Computed values

Within r2SCAN, AlMo3N5 (P2/c, no. 13) is found to have a volume of 10 Å³/atom.

mercury(I) oxide (Hg2O) (Cmcm, no. 63) was studied in r2SCAN+rVV10, where its density equals 12.02 g/cm³ and its cohesive energy equals 1.68 eV/atom.

Within r2SCAN, Th2IrCd (Fm-3m) is found to have a density of 12.73 g/cm³, an energy above competing phases of 328 meV/atom, a cohesive energy of 5.33 eV/atom and a states at Fermi level of 1.02 per eV per atom.

Na2FeRh3O7 (P63/mmc) was studied in r2SCAN+U, where its shear modulus equals 77 GPa and its Young's modulus equals 198 GPa.

Mn3MoN4 (I-43m) was studied in r2SCAN, where its magnetic moment equals 0.0 μB/atom.

anti-Ruddlesden–Popper Ca4As2O (I4/mmm, no. 139) was studied in HSE06, where its theoretical band gap equals 1.9 eV.

BaMn2N2 (C2/c) was studied in HSE06, where its theoretical band gap equals 1.8 eV.

Within r2SCAN+rVV10, PtSnO (R-3m, no. 166) is found to have a formation energy of -0.7 eV/atom.

Within PBEsol+DMFT at 600 K with a fixed double counting, Co9Si4B2 (I-42m) is found to have a magnetic ions' share of the states at the poorer edge of the gap by DMFT, taken as 0 if there is no gap or a wide band sets it of 0.00 % and a mean lasting moment of the Co atoms by DMFT of 0.24 μB.

Within G0W0 with the Bethe-Salpeter equation (from r2SCAN), CaThNb2O8 (C2) (remark: estimated for the indirect exciton, with the direct one at 5.01 eV) is found to have a theoretical optical gap by G0W0 and the Bethe-Salpeter equation of 4.85 eV.

TiTa2N2 (R-3m, no. 166) was studied in r2SCAN, where its bulk modulus equals 292 GPa.

Within r2SCAN, Co6RhPt (Fm-3m, no. 225) is found to have a density of 11.22 g/cm³, an energy above competing phases of 28 meV/atom, a cohesive energy of 4.97 eV/atom and a states at Fermi level of 0.69 per eV per atom.

ZrNb2O5 (P-1, no. 2) was studied in r2SCAN, where its density equals 5.82 g/cm³, its energy above competing phases equals 48 meV/atom and its cohesive energy equals 7.07 eV/atom.

YThCo2 (I41md) was studied in r2SCAN, where its volume equals 21 Å³/atom.

BaSr6Ga4HfTa4O24 (P1) was studied in r2SCAN, where its formation energy equals -3.0 eV/atom.

Within r2SCAN, Ta2N3 (Immm) is found to have a formation energy of -1.3 eV/atom.

Rh3PtZn3Ge (R3m, no. 160) was studied in r2SCAN, where its magnetic moment equals 0.0 μB/atom.

The (101) surface plane of NbRe2Rh5 (Pmmn, no. 59) was studied in r2SCAN, where its surface energy equals 2.9 J/m2.

RbCeHgO3 (P-1, no. 2) was studied in r2SCAN, where its density equals 6.62 g/cm³, its energy above competing phases equals 75 meV/atom and its cohesive energy equals 4.55 eV/atom.

Ba2BiGaO6 (Fm-3m, no. 225) was studied in r2SCAN, where its formation energy equals -2.2 eV/atom.

Within HSE06, Cd3InCr8AsSe3S12 (Pm, no. 6) is found to have a theoretical least direct gap of 1.35 eV.

molybdenum pentoxide (Mo2O5) (C2/c, no. 15) was studied in r2SCAN+rVV10, where its magnetic moment equals 0.0 μB/atom.

SnVO2 (Cmcm) was studied in r2SCAN+U+rVV10, where its formation energy equals -1.8 eV/atom.

Ag4CdFe2SnO8 (P1) was studied in r2SCAN, where its gain of a spin spiral over the lowest collinear order equals 0.0 meV per magnetic atom, its share of a twist's cost that competing couplings take away equals 40 %, its angle from collinear of the spiral's nearest spins that turn equals 0.00 ° and its twist of the spin spiral equals 0 ° per nm.